At the DFT-HSE06 level, Ba$_{3}$Sc(CO$_{3}$)F$_{7}$ [Cmcm] shows a calculated energy band gap of 7.15 eV.
At the DFT-HSE06 level, alpha-AlF$_{3}$ shows a calculated energy band gap of 10.52 eV. When AlF3 (R-3c) is measured, the band gap is 11.0 eV (approximate value).
According to DFT-HSE06, Y$_{4}$MnTe$_{7}$ [Cm] has a calculated energy band gap of 0.75 eV.
At the DFT-HSE06 level, Rb$_{2}$InGe$_{4}$As$_{7}$ [Cm] shows a calculated energy band gap of 0.09 eV.